cobalt disilicide (111)/molybdenum diselenide monolayer / r2SCAN+rVV10 with HSE06 band edges (remark: this method failed a lab check: a barrier's change between two contacts, against spectra) / electron barrier 1.172 eV / hole barrier 0.633 eV
C49 zirconium disilicide (010) on top of cubic barium stannate (100) / r2SCAN+rVV10 with HSE06 band edges (remark: this method failed a lab check: a barrier's change between two metals on one substrate) / electron barrier -0.68 eV / hole barrier 3.27 eV
titanium disilicide (021) (Cmcm) on top of cubic zinc sulfide (110) / r2SCAN+rVV10 with HSE06 band edges (remark: this method failed a lab check: a barrier's change between two metals on one substrate) / electron barrier 1.14 eV / hole barrier 2.27 eV
vanadium diantimonide on a SiGe(110) substrate / r2SCAN with HSE06 band edges (remark: this method failed its lab check) / electron barrier 0.65 eV / hole barrier 0.38 eV
ZrRu on a 6H-SiC(000-1) substrate / r2SCAN with HSE06 band edges (remark: this method failed its lab check) / electron barrier 1.42 eV / hole barrier 1.48 eV
Pt(001) on LaAlO3(10−10) (rhombohedral perovskite structure) / r2SCAN+rVV10 with HSE06 band edges / electron barrier 2.92 eV
V2Ga5 on AlSb(001) / r2SCAN with HSE06 band edges (remark: this method failed its lab check) / electron barrier 1.07 eV / hole barrier 0.50 eV
nickel monoaluminide (110)/tungsten diselenide monolayer / r2SCAN+rVV10 with HSE06 band edges (remark: this method failed a lab check: a barrier's change between two contacts, against spectra) / electron barrier 0.712 eV / hole barrier 1.038 eV
samarium on a gallium phosphide (110) substrate / r2SCAN with HSE06 band edges (remark: this method failed a lab check: a barrier's change between two contacts on one III–V crystal; this method failed a lab check: a barrier's change between two nitrides or other such compounds on Si or Ge; 4f levels left out) / electron barrier 1.04 eV / hole barrier 1.19 eV
VRh3 on AlGaN2(0001) / r2SCAN with HSE06 band edges (remark: this method failed its lab check) / electron barrier 2.51 eV / hole barrier 1.68 eV
body-centered cubic vanadium(110) on top of monoclinic barium orthotitanate (10-1) / r2SCAN+rVV10 with HSE06 band edges (remark: this method failed a lab check: a barrier's change between two metals on one substrate) / electron barrier 0.95 eV / hole barrier 4.81 eV
Al substituting for Si at the Er3Si5(11-21)/Si(001) interface, sheet concentration of 1.69×10¹⁴ atoms/cm² / HSE06 (remark: another sort of site lies lower; an idealized interface; the same calculation in r2SCAN failed its lab check) / electron barrier 0.70 eV / hole barrier 0.45 eV
TaN on InAlP2(110) / r2SCAN with HSE06 band edges (remark: this method failed a lab check: a barrier's change between two contacts on one III–V crystal; this method failed a lab check: a barrier's change between two nitrides or other such compounds on Si or Ge) / electron barrier 0.77 eV / hole barrier 1.46 eV
cubic niobium-tin(110) on top of orthorhombic platinum dioxide (010) / r2SCAN+rVV10 with HSE06 band edges (remark: this method failed a lab check: a barrier's change between two metals on one substrate) / electron barrier 0.52 eV / hole barrier 1.59 eV
P-3m1 SiTe2(10-10) on P2/c YTaO4(010) / r2SCAN+rVV10 with HSE06 band edges (remark: this method failed a lab check: a barrier's change between two metals on one substrate) / electron barrier 1.60 eV / hole barrier 4.03 eV
Nb3Pb on a Cd2SeTe(001) substrate / r2SCAN with HSE06 band edges (remark: this method failed its lab check) / electron barrier -0.01 eV / hole barrier 1.11 eV